Q: What does r2SCAN+D3(BJ) give for a neutral Cu-on-Sn antisite defect in a sheet of copper tin bromide (Cu₂SnBr₆) (36-atom cell, chemical potentials of the pure elements) (remark: doubtful: it includes the strain energy of another functional's geometry)?
A: The formation energy is 2.57 eV.

Task: estimate the MACE-MPA-0 (machine-learned potential) result for a neutral Ir-site vacancy in intermetallic Fe₃Ir (R3̄m) (32-atom supercell, Fe-rich conditions).
Answer: formation energy 1.67 eV

Task: estimate the MACE-MPA-0 (machine-learned potential) result for a neutral Ca-site vacancy (next to 3 Ca, 1 In and 12 Rh) in intermetallic Ca₃Rh₈In (Cm) (36-atom cell, chemical potentials of the pure elements).
Answer: formation energy 3.34 eV

Q: What does PBEsol give for a neutral Zr-on-Sb antisite defect in Zr₆GeSb₂ (P31m) (27-atom cell, chemical potentials of the pure elements)?
A: The formation energy is 3.68 eV.

Task: estimate the r2SCAN+rVV10 result for neutral interstitial Tl in lithium thallium bismuth chloride (Li₂TlBiCl₆) (R3̄) (30-atom cell, chemical potentials of the pure elements) (remark: doubtful: it includes the strain energy of another functional's geometry).
Answer: formation energy 0.63 eV

Task: estimate the PBEsol result for a neutral O-site vacancy in lanthanum zinc platinum oxide (La₂ZnPtO₆) (R3̄) (30-atom cell, chemical potentials of the pure elements).
Answer: formation energy 2.84 eV

Task: estimate the r2SCAN result for a neutral Ti-on-In antisite defect in intermetallic Ti₂WIn (P4/mmm) (32-atom cell, chemical potentials of the pure elements).
Answer: formation energy 1.23 eV

Task: estimate the HSE06+D3(BJ) result for a neutral Te-on-S antisite defect (site 2 of 5) in ZrMo₃S₅Te₃ (P3m1) (36-atom cell, chemical potentials of the pure elements) (remark: doubtful: it includes the strain energy of another functional's geometry).
Answer: formation energy 0.43 eV

Q: What does OFR2 give for a neutral Ta-on-Zr antisite defect (site 2 of 4) in zirconium tantalum aluminum carbide (Zr₂Ta₂AlC₃) (P3m1) (48-atom cell, chemical potentials of the pure elements) (remark: doubtful: it includes the strain energy of another functional's geometry)?
A: The formation energy is 0.30 eV.

Task: estimate the r2SCAN result for a neutral Pt vacancy (site 2 of 3) in Pt3PdNi7 (P1) (33-atom cell, from the pure elements).
Answer: formation energy 1.65 eV

Task: estimate the PBEsol result for a neutral Zr-on-Hf antisite in Hf2ZrTiSi8 (C222) (24-atom cell, from the pure elements).
Answer: formation energy -0.12 eV

Q: What does PBEsol give for a neutral Fe-on-Ag antisite defect in iron silver copper oxide (FeAgCuO₄) (Imma) (28-atom cell, chemical potentials of the pure elements)?
A: The formation energy is -2.00 eV.

Q: What does PET-OMat-S (machine-learned potential) give for a neutral P-on-Cl antisite defect in La₅Cu₄P₄O₄Cl₂ (I4/mmm) (38-atom cell, chemical potentials of the pure elements)?
A: The formation energy is 5.43 eV.

Q: What does r2SCAN+rVV10 give for a neutral Se-on-Pb antisite defect in PbCd₃SSe₃ (Pmm2) (32-atom cell, chemical potentials of the pure elements) (remark: doubtful: it includes the strain energy of another functional's geometry)?
A: The formation energy is 1.34 eV.

Q: What does r2SCAN+D3(BJ) give for neutral Cu in an interstitial position in magnesium tin zinc oxide (MgSn₃Zn₂O₆) (Cm) (24-atom cell, chemical potentials of the pure elements) (remark: doubtful: a label or description may not fit the structure that was computed)?
A: The formation energy is 2.74 eV.

Task: estimate the SevenNet-0 (machine-learned potential) result for a neutral Cu-site vacancy (next to 1 Au, 1 Cu and 6 Sn) in intermetallic Au₂Cu₃InSn₆ (Cm) (36-atom cell, chemical potentials of the pure elements).
Answer: formation energy 0.21 eV

Task: estimate the LDA result for a neutral Nb-site vacancy (site 6 of 8) in ordered NbAs₀.₂₅P₀.₇₅ (Pm) (32-atom cell, chemical potentials of the pure elements) (remark: doubtful: it includes the strain energy of another functional's geometry).
Answer: formation energy 4.56 eV

Q: What does LAK give for a neutral Al-site vacancy (next to 1 N) in Al₅NP₄ (I4̄) (30-atom cell, chemical potentials of the pure elements) (remark: doubtful: it includes the strain energy of another functional's geometry)?
A: The formation energy is 5.25 eV.

Q: What does r2SCAN give for a neutral Al-site vacancy in yttrium aluminum selenide (Y₄AlSe₂) (P2₁/m) (28-atom cell, chemical potentials of the pure elements)?
A: The formation energy is 1.83 eV.

Task: estimate the LDA result for a neutral Al-on-As antisite defect (next to 1 Al, 1 Ga and 2 In) in indium gallium aluminum arsenide (In₂GaAl₃As₆) (P31m) (36-atom cell, chemical potentials of the pure elements) (remark: doubtful: it includes the strain energy of another functional's geometry).
Answer: formation energy 2.41 eV

Q: What does PET-OMat-S (machine-learned potential) give for a neutral Pd-on-Sc antisite in Sc3Pd2Al3Si (P31m) (54-atom cell, from the pure elements)?
A: The formation energy is 0.74 eV.

Task: estimate the PBEsol result for a neutral Mg interstitial in MgPt6Bi (P4/mmm) (32-atom cell, from the pure elements).
Answer: formation energy 2.79 eV

Q: What does PBEsol give for a neutral Nb vacancy in Ta3Nb2W5 (P2/m) (40-atom cell, from the pure elements)?
A: The formation energy is 3.80 eV.

Q: What does r2SCAN+SOC give for a neutral Ga-on-Zn antisite in Ca2LaZn2Ga2 (R-3m) (28-atom cell, from the pure elements) (remark: doubtful: it includes the strain energy of another functional's geometry)?
A: The formation energy is -0.40 eV.

Q: What does HSE06 give for a neutral Sn-on-Si antisite (4-fold site) in Sn3GeSi2N8 (R3m) (28-atom cell, from the pure elements) (remark: doubtful: it includes the strain energy of another functional's geometry)?
A: The formation energy is 2.08 eV.

Task: estimate the vdW-DF result for a neutral Cd-on-Zn antisite defect in rubidium cadmium zinc sulfide (Rb₂CdZn₂S₄) (C2/m) (36-atom cell, chemical potentials of the pure elements) (remark: doubtful: it includes the strain energy of another functional's geometry).
Answer: formation energy 0.58 eV

Q: What does r2SCAN give for a neutral Fe-site vacancy in iron gallium silicide (Fe₂GaSi) (P4/mmm) (32-atom cell, chemical potentials of the pure elements) (remark: doubtful)?
A: The formation energy is -0.21 eV.

Q: What does rVV10 give for a neutral I-on-Te antisite in CoTeI (Pmmn) (24-atom cell, from the pure elements)?
A: The formation energy is -0.02 eV.

Q: What does HSE06 give for a neutral As-on-Al antisite defect (site 4 of 5) in In₂Al₅As₄Sb₃ (Cm) (42-atom cell, chemical potentials of the pure elements) (remark: doubtful: it includes the strain energy of another functional's geometry)?
A: The formation energy is 2.17 eV.

Q: What does SOGGA give for a neutral Sc vacancy (7-fold site) in Sc2SiS (Cmcm) (32-atom cell, from the pure elements) (remark: doubtful: it includes the strain energy of another functional's geometry)?
A: The formation energy is 3.25 eV.

Task: estimate the PBEsol result for neutral interstitial Al in hafnium zirconium aluminum carbide (HfZr₃Al₂C₂) (P3m1) (32-atom cell, chemical potentials of the pure elements).
Answer: formation energy -0.80 eV

Task: estimate the LDA result for a neutral Ag-site vacancy (site 1 of 2) in silver mercury iodide (Ag₂HgI₄) (I4̄) (35-atom cell, chemical potentials of the pure elements) (remark: doubtful: it includes the strain energy of another functional's geometry).
Answer: formation energy 0.80 eV